{"formula": "Al2Zn3Se6", "sg": "R3", "case": "tin substitutional on aluminum (Sn_Al) (site 1 of 2), 1 in 8", "xc": "HSE06", "calculated E_LUMO − E_HOMO [eV]": 0.677, "net spin magnetisation per cell [μB]": 1, "maximum local spin moment [μB]": 0.174}
{"formula": "CaLaCo4", "sg": "F-43m", "case": "neutral Ca vacancy, 24-atom cell", "xc": "HSE06", "remark": "doubtful: the run may have ended in a false, metastable or unconverged electronic or spin state", "N(E) within ~0.4 eV of EF [states/eV per atom]": 0.365, "spin polarisation in the vicinity of the Fermi level [%]": -11.75, "net spin magnetisation per cell [μB]": 22.74, "maximum local spin moment [μB]": 2.121}
{"formula": "Ta3CrAl2C2", "sg": "P3m1", "case": "neutral Ta vacancy (site 2 of 3), 32-atom cell", "xc": "HSE06", "N(E) within ~0.4 eV of EF [states/eV per atom]": 0.282}
{"formula": "SnZrS3Se", "sg": "P3m1", "case": "tantalum substitutional on zirconium (Ta_Zr) (site 2 of 2), 1 in 6", "xc": "r²SCAN+D3(BJ)", "lattice constant a [Å]": 3.667, "lattice constant c [Å]": 24.04, "⟨dNN⟩ (dopant site, 6-fold coordination) [Å]": 2.542, "relative change in volume per atom [%]": -1.414}
{"formula": "Pd6FeY", "sg": "P4/mmm", "case": "neutral iron monovacancy (V_Fe), 32-atom cell", "xc": "r²SCAN+rVV10", "N(E) within ~0.4 eV of EF [states/eV per atom]": 0.713, "spin polarisation in the vicinity of the Fermi level [%]": -20.11, "net spin magnetisation per cell [μB]": 13.93, "maximum local spin moment [μB]": 3.650}
{"formula": "BiSnSc4N2", "sg": "P-6m2", "case": "(11-20) face, 5.0 Å film", "xc": "PBEsol", "calculated energy band gap [eV]": 0.0}
{"formula": "Re2Mo2S5Te2Se", "sg": "Pm", "xc": "rVV10", "formation energy [eV per atom]": -0.5}
{"formula": "Ga3B5N4As4", "sg": "Cm", "case": "neutral N vacancy (site 1 of 4), 32-atom cell", "xc": "r2SCAN", "N(E) within ~0.4 eV of EF [states/eV per atom]": 0.092}
{"formula": "MoSnPtS6", "sg": "C2", "xc": "r²SCAN+rVV10", "mean atomic volume [Å3/atom]": 21}
{"formula": "Ca2TeF2", "sg": "I4/mmm", "xc": "HSE06", "calculated largest energy gap near the Fermi level [eV]": 2.245, "calculated E_LUMO − E_HOMO [eV]": 2.245}
{"formula": "Au2NiLa", "sg": "Cmcm", "case": "(001) face, 7.5 Å film", "xc": "r2SCAN", "E_vac − EF [eV]": 4.2}
{"formula": "Al3Au2Y", "sg": "P6/mmm", "case": "zinc substitutional on aluminum (Zn_Al), 1 in 18", "xc": "r2SCAN", "N(E) within ~0.4 eV of EF [states/eV per atom]": 0.257}
{"formula": "InScF4", "sg": "P-1", "case": "titanium substitutional on scandium (Ti_Sc), 1 in 6", "xc": "PBEsol", "remark": "doubtful: it relaxed to a cell whose proportions differ from the given one's by over 8%", "substitution energy [eV]": 2.6}
{"formula": "CaKRbH4", "sg": "I4mm", "case": "neutral hydrogen monovacancy (V_H) (site 3 of 3), 35-atom cell, from the pure elements", "xc": "AM05", "remark": "doubtful: it includes the strain energy of another functional's geometry", "energy of formation [eV]": 1.6}
{"formula": "Al2CuZr", "sg": "P4/mmm", "case": "gallium substitutional on aluminum (Ga_Al), 1 in 16", "xc": "r2SCAN", "N(E) within ~0.4 eV of EF [states/eV per atom]": 0.377}
{"formula": "Nb2HfN", "sg": "P4/nmm", "xc": "r2SCAN", "lattice constant a [Å]": 3.276, "lattice constant c [Å]": 11.24, "density [g cm⁻³]": 10.41, "nearest-neighbor distance averaged over all atoms [Å]": 2.329, "shortest interatomic distance [Å]": 2.171}
{"formula": "SnHfSc", "sg": "P4/nmm", "xc": "r²SCAN+SOC", "remark": "doubtful: it includes the strain energy of another functional's geometry", "formation energy [eV per atom]": -0.6}
{"formula": "GaZn2Co2", "sg": "P4/mbm", "xc": "PET-OMat-S (machine-learned potential)", "C44 [GPa]": 66.31, "Poisson's ratio (Voigt–Reuss–Hill average)": 0.311, "longitudinal sound speed in the polycrystalline material [km/s]": 5.053, "isotropic aggregate VS [km/s]": 2.649, "Debye temperature from elastic constants [K]": 370.8}
{"formula": "Te2As2Se", "case": "atomically thin sheet", "xc": "LDA", "E_vac − E_VBM [eV]": 5.2}
{"formula": "NiMn2O8", "sg": "P-3", "xc": "LDA+U+SOC", "remark": "doubtful", "hole effective mass (harmonic mean over directions) [m₀]": 1.995}
{"formula": "Al3PtNb2", "sg": "R-3m", "xc": "MACE-MPA-0 (machine-learned potential)", "bulk modulus B0 [GPa]": 153}
{"formula": "MoW3Nb", "sg": "Fmm2", "xc": "PBEsol", "bulk modulus B0 [GPa]": 285}
{"formula": "TlPd3H", "sg": "Pm-3m", "case": "neutral palladium monovacancy (V_Pd), 40-atom cell, from the pure elements", "xc": "vdW-DF-C09", "remark": "doubtful: it includes the strain energy of another functional's geometry", "energy of formation [eV]": 1.1}
{"formula": "Hf3TaRu4", "sg": "P4/mmm", "case": "Sc substituting for Hf (site 2 of 2), 1 in 12", "xc": "r2SCAN", "N(E) within ~0.4 eV of EF [states/eV per atom]": 0.497}